First-principles data

Task: estimate the r2SCAN result for Fe2RuIrAl [I4mm].
Answer: largest atomic magnetic moment 3.16 μ_B, saturation magnetic polarisation Js 0.00 T, magnitude of the spin polarization at the Fermi level 0.0 % and energy of the lowest non-ferromagnetic order relative to the ferromagnetic state -7 meV per magnetic atom

Task: estimate the r2SCAN result for hexagonal Al3CuGe2Y3 [P-62m, No. 189].
Answer: mean atomic volume 19.6 Å^3/atom

Task: estimate the r2SCAN result for monoclinic LaNbO6Sr2 [Pc, No. 7].
Answer: mean atomic volume 15.0 Å^3/atom

Task: estimate the r2SCAN result for orthorhombic BiCaF7 [Cmcm, No. 63].
Answer: net spin moment 0.00 Bohr magnetons per atom

Q: What does r2SCAN+rVV10 give for monoclinic Lu2OSe2 [P2_1/c, No. 14]?
A: The mean atomic volume is 19.7 Å^3/atom.

Task: estimate the r2SCAN result for cubic GaLiNi2 [Fm-3m, No. 225].
Answer: net spin moment 0.09 Bohr magnetons per atom

Task: estimate the r2SCAN result for orthorhombic CuRb2S4V [Fddd, No. 70].
Answer: D_calc 2.33 g/cc, energy relative to the most stable decomposition products 122 meV atom⁻¹ and cohesion energy 3.83 eV per atom

Q: What does r2SCAN+rVV10 give for orthorhombic Ga2Na2S6Si [Fdd2, No. 43]?
A: The net spin moment is 0.00 Bohr magnetons per atom.

Task: estimate the r2SCAN result for AuCl [Ibam].
Answer: net spin moment 0.00 Bohr magnetons per atom

Task: estimate the an optimally tuned hybrid with spin-orbit coupling result for hexagonal HfN2 [P6_3/mmc, No. 194].
Answer: calculated bandgap 2.36 eV

Task: estimate the r2SCAN+rVV10 result for triclinic Br2Cl3Mn3S [P1, No. 1].
Answer: calculated bandgap 0.20 eV

In experiments on FLuS (hexagonal β, P63/mmc), the density is 6.73 g/cm³ (X-ray density).
Q: What does r2SCAN give for rhombohedral FLuS [R-3m, No. 166]?
A: The D_calc is 6.82 g/cc, the energy relative to the most stable decomposition products is 15 meV atom⁻¹ and the cohesion energy is 5.95 eV per atom.